{"formula": "gaseous GaMe3(OMe2)", "case": "name: (dimethyl ether)trimethylgallium", "xc": "G0W0@ωB97X-D3(BJ)//ωB97X-D3(BJ)", "ionisation energy of occupied level 1, counted from the highest, degenerate levels grouped [eV]": 9.1}
{"formula": "gaseous AlFI2", "case": "name: fluorodiiodoaluminium", "xc": "G0W0@ωB97X-D3(BJ)//ωB97X-D3(BJ)", "ionisation energy of occupied level 1, counted from the highest, degenerate levels grouped [eV]": 10.2}
{"formula": "gaseous VF4", "case": "name: vanadium tetrafluoride", "xc": "G0W0@ωB97X-D3(BJ)//ωB97X-D3(BJ)", "remark": "not checked against measurements; a structure keeps a stray imaginary mode", "ionisation energy of occupied level 1, counted from the highest, degenerate levels grouped [eV]": 11.2, "ionisation energy of occupied level 2, counted from the highest, degenerate levels grouped [eV]": 15.6, "ionisation energy of occupied level 3, counted from the highest, degenerate levels grouped [eV]": 16.3, "ionisation energy of occupied level 4, counted from the highest, degenerate levels grouped [eV]": 16.8, "ionisation energy of occupied level 5, counted from the highest, degenerate levels grouped [eV]": 17.2, "ionisation energy of occupied level 6, counted from the highest, degenerate levels grouped [eV]": 17.5}
{"formula": "gaseous AlMe(O2CH)", "case": "name: (formato)(methyl)aluminium", "xc": "G0W0@ωB97X-D3(BJ)//ωB97X-D3(BJ)", "remark": "not checked against measurements", "ionisation energy of occupied level 1, counted from the highest, degenerate levels grouped [eV]": 7.6, "ionisation energy of occupied level 2, counted from the highest, degenerate levels grouped [eV]": 10.9, "ionisation energy of occupied level 3, counted from the highest, degenerate levels grouped [eV]": 11.4, "ionisation energy of occupied level 4, counted from the highest, degenerate levels grouped [eV]": 12.5, "ionisation energy of occupied level 5, counted from the highest, degenerate levels grouped [eV]": 13.9, "ionisation energy of occupied level 6, counted from the highest, degenerate levels grouped [eV]": 14.3}
{"formula": "gaseous SiHFCl", "case": "name: chlorofluorosilyl radical", "xc": "G0W0@ωB97X-D3(BJ)//ωB97X-D3(BJ)", "remark": "not checked against measurements", "ionisation energy of occupied level 1, counted from the highest, degenerate levels grouped [eV]": 9.5, "ionisation energy of occupied level 2, counted from the highest, degenerate levels grouped [eV]": 12.7, "ionisation energy of occupied level 3, counted from the highest, degenerate levels grouped [eV]": 13.0, "ionisation energy of occupied level 4, counted from the highest, degenerate levels grouped [eV]": 13.6, "ionisation energy of occupied level 5, counted from the highest, degenerate levels grouped [eV]": 14.0, "ionisation energy of occupied level 6, counted from the highest, degenerate levels grouped [eV]": 15.9}
{"formula": "gaseous Mo(C2H4)(CO)4", "case": "name: tetracarbonyl(ethylene)molybdenum", "xc": "G0W0@ωB97X-D3(BJ)//ωB97X-D3(BJ)", "remark": "not checked against measurements", "ionisation energy of occupied level 1, counted from the highest, degenerate levels grouped [eV]": 7.8, "ionisation energy of occupied level 2, counted from the highest, degenerate levels grouped [eV]": 8.0, "ionisation energy of occupied level 3, counted from the highest, degenerate levels grouped [eV]": 8.4, "ionisation energy of occupied level 4, counted from the highest, degenerate levels grouped [eV]": 11.1, "ionisation energy of occupied level 5, counted from the highest, degenerate levels grouped [eV]": 13.5, "ionisation energy of occupied level 6, counted from the highest, degenerate levels grouped [eV]": 13.6}
{"formula": "gaseous NbPhCl4", "case": "name: tetrachloro(phenyl)niobium", "xc": "G0W0@ωB97X-D3(BJ)//ωB97X-D3(BJ)", "remark": "not checked against measurements", "ionisation energy of occupied level 1, counted from the highest, degenerate levels grouped [eV]": 9.4, "ionisation energy of occupied level 2, counted from the highest, degenerate levels grouped [eV]": 9.6, "ionisation energy of occupied level 3, counted from the highest, degenerate levels grouped [eV]": 10.5, "ionisation energy of occupied level 4, counted from the highest, degenerate levels grouped [eV]": 11.2, "ionisation energy of occupied level 5, counted from the highest, degenerate levels grouped [eV]": 11.5, "ionisation energy of occupied level 6, counted from the highest, degenerate levels grouped [eV]": 11.8}
{"formula": "gaseous Zr(OH)4", "case": "name: tetrahydroxozirconium", "xc": "G0W0@ωB97X-D3(BJ)//ωB97X-D3(BJ)", "remark": "not checked against measurements", "ionisation energy of occupied level 1, counted from the highest, degenerate levels grouped [eV]": 11.2, "ionisation energy of occupied level 2, counted from the highest, degenerate levels grouped [eV]": 11.8, "ionisation energy of occupied level 3, counted from the highest, degenerate levels grouped [eV]": 12.5, "ionisation energy of occupied level 4, counted from the highest, degenerate levels grouped [eV]": 16.5, "ionisation energy of occupied level 5, counted from the highest, degenerate levels grouped [eV]": 29.7, "ionisation energy of occupied level 6, counted from the highest, degenerate levels grouped [eV]": 37.8}
{"formula": "gaseous RhOCl2", "case": "name: dichlorooxorhodium", "xc": "G0W0@ωB97X-D3(BJ)//ωB97X-D3(BJ)", "remark": "not checked against measurements", "ionisation energy of occupied level 1, counted from the highest, degenerate levels grouped [eV]": 10.6, "ionisation energy of occupied level 2, counted from the highest, degenerate levels grouped [eV]": 10.8, "ionisation energy of occupied level 3, counted from the highest, degenerate levels grouped [eV]": 10.9, "ionisation energy of occupied level 4, counted from the highest, degenerate levels grouped [eV]": 10.9, "ionisation energy of occupied level 5, counted from the highest, degenerate levels grouped [eV]": 11.1, "ionisation energy of occupied level 6, counted from the highest, degenerate levels grouped [eV]": 12.0}
{"formula": "gaseous CH2NH2", "case": "name: aminomethyl radical", "xc": "G0W0@ωB97X-D3(BJ)//ωB97X-D3(BJ)", "remark": "not checked against measurements", "ionisation energy of occupied level 1, counted from the highest, degenerate levels grouped [eV]": 7.1, "ionisation energy of occupied level 2, counted from the highest, degenerate levels grouped [eV]": 11.3, "ionisation energy of occupied level 3, counted from the highest, degenerate levels grouped [eV]": 12.7, "ionisation energy of occupied level 4, counted from the highest, degenerate levels grouped [eV]": 13.8, "ionisation energy of occupied level 5, counted from the highest, degenerate levels grouped [eV]": 14.1, "ionisation energy of occupied level 6, counted from the highest, degenerate levels grouped [eV]": 15.6}
{"formula": "gaseous Ir(NH2)", "case": "name: amidoiridium", "xc": "G0W0@ωB97X-D3(BJ)//ωB97X-D3(BJ)", "remark": "not checked against measurements", "ionisation energy of occupied level 1, counted from the highest, degenerate levels grouped [eV]": 7.7, "ionisation energy of occupied level 2, counted from the highest, degenerate levels grouped [eV]": 8.3, "ionisation energy of occupied level 3, counted from the highest, degenerate levels grouped [eV]": 8.6, "ionisation energy of occupied level 4, counted from the highest, degenerate levels grouped [eV]": 9.2, "ionisation energy of occupied level 5, counted from the highest, degenerate levels grouped [eV]": 9.4, "ionisation energy of occupied level 6, counted from the highest, degenerate levels grouped [eV]": 9.8}
{"formula": "gaseous AlH(CF3)", "case": "name: hydrido(trifluoromethyl)aluminium", "xc": "G0W0@ωB97X-D3(BJ)//ωB97X-D3(BJ)", "remark": "not checked against measurements", "ionisation energy of occupied level 1, counted from the highest, degenerate levels grouped [eV]": 8.9, "ionisation energy of occupied level 2, counted from the highest, degenerate levels grouped [eV]": 11.4, "ionisation energy of occupied level 3, counted from the highest, degenerate levels grouped [eV]": 11.8, "ionisation energy of occupied level 4, counted from the highest, degenerate levels grouped [eV]": 13.8, "ionisation energy of occupied level 5, counted from the highest, degenerate levels grouped [eV]": 14.5, "ionisation energy of occupied level 6, counted from the highest, degenerate levels grouped [eV]": 14.9}
{"formula": "gaseous GaEt3", "case": "name: triethylgallium (TEGa)", "xc": "G0W0@ωB97X-D3(BJ)//ωB97X-D3(BJ)", "ionisation energy of occupied level 1, counted from the highest, degenerate levels grouped [eV]": 9.1}
{"formula": "gaseous GaCl3(SMe2)", "case": "name: trichloro(dimethyl sulfide)gallium", "xc": "G0W0@ωB97X-D3(BJ)//ωB97X-D3(BJ)", "ionisation energy of occupied level 1, counted from the highest, degenerate levels grouped [eV]": 10.8}
{"formula": "gaseous Sb(iPr)Cl2", "case": "name: dichloro(isopropyl)antimony", "xc": "G0W0@ωB97X-D3(BJ)//ωB97X-D3(BJ)", "ionisation energy of occupied level 1, counted from the highest, degenerate levels grouped [eV]": 9.4}
{"formula": "gaseous MoSCl2", "case": "name: dichlorosulfidomolybdenum", "xc": "G0W0@ωB97X-D3(BJ)//ωB97X-D3(BJ)", "remark": "not checked against measurements", "ionisation energy of occupied level 1, counted from the highest, degenerate levels grouped [eV]": 9.1, "ionisation energy of occupied level 2, counted from the highest, degenerate levels grouped [eV]": 9.8, "ionisation energy of occupied level 3, counted from the highest, degenerate levels grouped [eV]": 10.9, "ionisation energy of occupied level 4, counted from the highest, degenerate levels grouped [eV]": 11.5, "ionisation energy of occupied level 5, counted from the highest, degenerate levels grouped [eV]": 11.6, "ionisation energy of occupied level 6, counted from the highest, degenerate levels grouped [eV]": 11.8}
{"formula": "gaseous RhCp(CO)(N2)", "case": "name: carbonyl(cyclopentadienyl)(dinitrogen)rhodium", "xc": "G0W0@ωB97X-D3(BJ)//ωB97X-D3(BJ)", "remark": "not checked against measurements", "ionisation energy of occupied level 1, counted from the highest, degenerate levels grouped [eV]": 7.1, "ionisation energy of occupied level 2, counted from the highest, degenerate levels grouped [eV]": 8.1, "ionisation energy of occupied level 3, counted from the highest, degenerate levels grouped [eV]": 8.9, "ionisation energy of occupied level 4, counted from the highest, degenerate levels grouped [eV]": 9.7, "ionisation energy of occupied level 5, counted from the highest, degenerate levels grouped [eV]": 9.8, "ionisation energy of occupied level 6, counted from the highest, degenerate levels grouped [eV]": 10.3}
{"formula": "gaseous ZnCl(acac)", "case": "name: (acetylacetonato)chlorozinc", "xc": "G0W0@ωB97X-D3(BJ)//ωB97X-D3(BJ)", "ionisation energy of occupied level 1, counted from the highest, degenerate levels grouped [eV]": 9.4}
{"formula": "gaseous MoS2", "case": "name: molybdenum disulfide", "xc": "G0W0@ωB97X-D3(BJ)//ωB97X-D3(BJ)", "remark": "not checked against measurements", "ionisation energy of occupied level 1, counted from the highest, degenerate levels grouped [eV]": 8.2, "ionisation energy of occupied level 2, counted from the highest, degenerate levels grouped [eV]": 8.9, "ionisation energy of occupied level 3, counted from the highest, degenerate levels grouped [eV]": 9.3, "ionisation energy of occupied level 4, counted from the highest, degenerate levels grouped [eV]": 10.0, "ionisation energy of occupied level 5, counted from the highest, degenerate levels grouped [eV]": 10.6, "ionisation energy of occupied level 6, counted from the highest, degenerate levels grouped [eV]": 10.7}
{"formula": "gaseous Ni(O)H", "case": "name: hydridooxonickel", "xc": "G0W0@ωB97X-D3(BJ)//ωB97X-D3(BJ)", "remark": "not checked against measurements; a ground state's spin is unsure", "ionisation energy of occupied level 1, counted from the highest, degenerate levels grouped [eV]": 11.1, "ionisation energy of occupied level 2, counted from the highest, degenerate levels grouped [eV]": 11.1, "ionisation energy of occupied level 3, counted from the highest, degenerate levels grouped [eV]": 11.7, "ionisation energy of occupied level 4, counted from the highest, degenerate levels grouped [eV]": 11.7, "ionisation energy of occupied level 5, counted from the highest, degenerate levels grouped [eV]": 11.8, "ionisation energy of occupied level 6, counted from the highest, degenerate levels grouped [eV]": 12.4}
{"formula": "gaseous C2F3", "case": "name: trifluorovinyl radical", "xc": "G0W0@ωB97X-D3(BJ)//ωB97X-D3(BJ)", "remark": "not checked against measurements", "ionisation energy of occupied level 1, counted from the highest, degenerate levels grouped [eV]": 10.6, "ionisation energy of occupied level 2, counted from the highest, degenerate levels grouped [eV]": 10.9, "ionisation energy of occupied level 3, counted from the highest, degenerate levels grouped [eV]": 12.0, "ionisation energy of occupied level 4, counted from the highest, degenerate levels grouped [eV]": 16.2, "ionisation energy of occupied level 5, counted from the highest, degenerate levels grouped [eV]": 16.8, "ionisation energy of occupied level 6, counted from the highest, degenerate levels grouped [eV]": 17.3}
{"formula": "gaseous ZrF(NMe2)", "case": "name: (dimethylamido)fluorozirconium", "xc": "G0W0@ωB97X-D3(BJ)//ωB97X-D3(BJ)", "remark": "not checked against measurements; a ground state's spin is unsure", "ionisation energy of occupied level 1, counted from the highest, degenerate levels grouped [eV]": 6.4, "ionisation energy of occupied level 2, counted from the highest, degenerate levels grouped [eV]": 6.6, "ionisation energy of occupied level 3, counted from the highest, degenerate levels grouped [eV]": 8.9, "ionisation energy of occupied level 4, counted from the highest, degenerate levels grouped [eV]": 11.4, "ionisation energy of occupied level 5, counted from the highest, degenerate levels grouped [eV]": 13.5, "ionisation energy of occupied level 6, counted from the highest, degenerate levels grouped [eV]": 13.9}
{"formula": "gaseous Ga(CF3)2", "case": "name: bis(trifluoromethyl)gallium", "xc": "G0W0@ωB97X-D3(BJ)//ωB97X-D3(BJ)", "remark": "not checked against measurements", "ionisation energy of occupied level 1, counted from the highest, degenerate levels grouped [eV]": 9.3, "ionisation energy of occupied level 2, counted from the highest, degenerate levels grouped [eV]": 11.1, "ionisation energy of occupied level 3, counted from the highest, degenerate levels grouped [eV]": 11.7, "ionisation energy of occupied level 4, counted from the highest, degenerate levels grouped [eV]": 13.9, "ionisation energy of occupied level 5, counted from the highest, degenerate levels grouped [eV]": 14.6, "ionisation energy of occupied level 6, counted from the highest, degenerate levels grouped [eV]": 15.3}
{"formula": "gaseous ZrCl3(OSiH3)", "case": "name: trichloro(siloxo)zirconium", "xc": "G0W0@ωB97X-D3(BJ)//ωB97X-D3(BJ)", "remark": "not checked against measurements", "ionisation energy of occupied level 1, counted from the highest, degenerate levels grouped [eV]": 11.8, "ionisation energy of occupied level 2, counted from the highest, degenerate levels grouped [eV]": 11.9, "ionisation energy of occupied level 3, counted from the highest, degenerate levels grouped [eV]": 12.4, "ionisation energy of occupied level 4, counted from the highest, degenerate levels grouped [eV]": 12.8, "ionisation energy of occupied level 5, counted from the highest, degenerate levels grouped [eV]": 13.3, "ionisation energy of occupied level 6, counted from the highest, degenerate levels grouped [eV]": 14.5}